Computed values

At the level of a mean-field microkinetic model on rev-vdW-DF2 (worse than guessing on published processes), thermal atomic layer deposition of Pt on Pt(111) using Pt(CH3)3Cp followed by CH3OH (doses: 10 Pa for 2 s then 100 Pa for 10 s, with 5 s purges) (remark: this model missed its lab check; the precursor already loosens a ligand as it lands; the model has no sink for the precursor's carbon, so any that stays limits growth; no growth of Pt, with solid C favoured; that may be false, as this functional puts deposition too far uphill) shows a net areal density of Pt atoms added per cycle at 100 °C of 0.0084 atoms/nm², a net areal density of Pt atoms added per cycle at 200 °C of 0.00 atoms/nm², a net areal density of Pt atoms added per cycle at 300 °C of 0.00 atoms/nm² and a net areal density of Pt atoms added per cycle at 400 °C of 0.00 atoms/nm².